First-principles data

amorphous InGaZnO4, O atom (bonded to 2 In and 2 Zn; 3.82 Å from the defect) at interstitial H (charge +1; as a hydroxyl; nearest metals Zn at 2.4 Å, Zn at 2.5 Å, Zn at 2.6 Å, In at 2.7 Å and Zn at 2.9 Å)
functional: LAK on r2SCAN geometries
remark: such values missed their lab check; a learned potential made the glass; includes a lasting rearrangement of the glass
nuclear quadrupole coupling constant C_Q of ¹⁷O: 1.93 MHz